DFT results

DFT (r2SCAN) predicts that an O atom (bonded to 1 In, 1 Ga and 1 Zn; 3.29 Å from the defect) at an O vacancy holding one H (charge -1; as H on metal; the missing O was bonded to 2 Ga and 1 Zn; nearest metals Ga at 1.8 Å, Ga at 1.9 Å, Zn at 2.4 Å, Zn at 3.1 Å and Zn at 3.3 Å) in low-density a-InGaZnO4 (ρ = 5.24 g/cm³) (remark: not checked against measurements; a learned potential made the glass; metals trap two of the electrons, and in HSE06 such forms are almost never as stable as charge +1; without the cell's charged background, about 0.2 eV higher per unit of positive charge; with the core hole its sign may differ) has an initial-state ΔBE(O 1s) vs. the O mean in the defect-free film of -0.01 eV and an initial-state O 1s core-level shift (CLS) from the same atom's binding energy in the pristine structure of 0.34 eV.